Calculated properties

gaseous As(OH)(OiPr)2 (name: hydroxydiisopropoxyarsine) was studied in binary-encounter-Bethe (BEB) theory on G0W0 levels//ωB97X-D3(BJ) (remark: not checked against measurements), where its electron energy at the peak of the ionization cross section equals 78 eV. Within binary-encounter-Bethe (BEB) theory on G0W0 levels//ωB97X-D3(BJ), gaseous Si(NMe2) (name: (dimethylamido)silicon) (remark: not checked against measurements) is found to have an electron energy at the peak of the ionization cross section of 64 eV. Within binary-encounter-Bethe (BEB) theory on G0W0 levels//ωB97X-D3(BJ), gaseous GaFI (name: fluoroiodogallium) (remark: not checked against measurements) is found to have an electron energy at the peak of the ionization cross section of 69 eV. gaseous Si(CF3)4 (name: tetrakis(trifluoromethyl)silane) was studied in binary-encounter-Bethe (BEB) theory on G0W0 levels//ωB97X-D3(BJ) (remark: not checked against measurements), where its electron energy at the peak of the ionization cross section equals 117 eV. Within binary-encounter-Bethe (BEB) theory on G0W0 levels//ωB97X-D3(BJ), gaseous ZnMe(tBu) (name: (tert-butyl)(methyl)zinc) (remark: not checked against measurements) is found to have an electron energy at the peak of the ionization cross section of 76 eV. gaseous Ge(OMe) (name: methoxogermanium) was studied in binary-encounter-Bethe (BEB) theory on G0W0 levels//ωB97X-D3(BJ) (remark: not checked against measurements), where its electron energy at the peak of the ionization cross section equals 67 eV. Within binary-encounter-Bethe (BEB) theory on G0W0 levels//ωB97X-D3(BJ), gaseous Hmmp (name: 1-methoxy-2-methyl-2-propanol) (remark: not checked against measurements) is found to have an electron energy at the peak of the ionization cross section of 80 eV. Within binary-encounter-Bethe (BEB) theory on G0W0 levels//ωB97X-D3(BJ), gaseous 1,3,5-C6H3F3 (name: 1,3,5-trifluorobenzene) (remark: not checked against measurements) is found to have an electron energy at the peak of the ionization cross section of 92 eV. gaseous SbClBr2 (name: dibromochloroantimony) was studied in binary-encounter-Bethe (BEB) theory on G0W0 levels//ωB97X-D3(BJ) (remark: not checked against measurements), where its electron energy at the peak of the ionization cross section equals 60 eV. Within binary-encounter-Bethe (BEB) theory on G0W0 levels//ωB97X-D3(BJ), gaseous BCl2(OSiMe3) (name: dichloro(trimethylsiloxy)borane) (remark: not checked against measurements) is found to have an electron energy at the peak of the ionization cross section of 72 eV. Within binary-encounter-Bethe (BEB) theory on Hartree-Fock orbitals with an ωB97M-V threshold, gaseous Mg(OH)(Me-amd) (name: (N,N'-dimethylacetamidinato)(hydroxo)magnesium) (remark: not checked against measurements) is found to have an electron energy at the peak of the ionization cross section of 78 eV. gaseous AlMe2(OAc) (name: (acetato)dimethylaluminium) was studied in binary-encounter-Bethe (BEB) theory on G0W0 levels//ωB97X-D3(BJ) (remark: not checked against measurements), where its electron energy at the peak of the ionization cross section equals 76 eV. gaseous AsF4 (name: arsenic tetrafluoride) was studied in binary-encounter-Bethe (BEB) theory on G0W0 levels//ωB97X-D3(BJ) (remark: not checked against measurements), where its electron energy at the peak of the ionization cross section equals 112 eV. Within binary-encounter-Bethe (BEB) theory on G0W0 levels//ωB97X-D3(BJ), gaseous CF2ClCF2Cl (name: 1,2-dichlorotetrafluoroethane) (remark: not checked against measurements) is found to have an electron energy at the peak of the ionization cross section of 96 eV. Within binary-encounter-Bethe (BEB) theory on G0W0 levels//ωB97X-D3(BJ), gaseous SiH2(CF3) (name: dihydrido(trifluoromethyl)silicon) (remark: not checked against measurements) is found to have an electron energy at the peak of the ionization cross section of 92 eV. gaseous GaCl2(NMe2) (name: dichloro(dimethylamido)gallium) was studied in binary-encounter-Bethe (BEB) theory on G0W0 levels//ωB97X-D3(BJ) (remark: not checked against measurements), where its electron energy at the peak of the ionization cross section equals 74 eV.